Simulation summary

HSE gives MgHfTe<sub>2</sub> (P6<sub>3</sub>/mmc, No. 194) (remark: doubtful: it includes the strain energy of another functional's geometry) a formation energy of -0.80 eV/atom.
rev-vdW-DF2 gives Ti3TaSe8 (P-3m1) an a of 3.509 Å, a lattice parameter c of 24.26 Å, a density of 6.139 g cm⁻³ and an average nearest-neighbour interatomic distance of 2.567 Å.
r²SCAN predicts that Mg<sub>2</sub>ZrTiO<sub>6</sub> (R3, No. 146) (+1% biaxial strain in the (11-20) plane) has a lattice parameter c of 14.13 Å, a density of 4.302 g cm⁻³, an average nearest-neighbour interatomic distance of 1.971 Å, a shortest Ti–X distance (X in the first shell) of 1.890 Å, a largest Ti–ligand distance in the first coordination shell of 2.121 Å and an ε<sub>⊥</sub> (normal to the (11-20) plane) of -0.743 %.
r²SCAN gives BaGa<sub>2</sub>B<sub>2</sub>O<sub>7</sub> (Cmcm, No. 63) (remark: doubtful) a hole effective mass (harmonic mean over directions) of 2.349 m₀.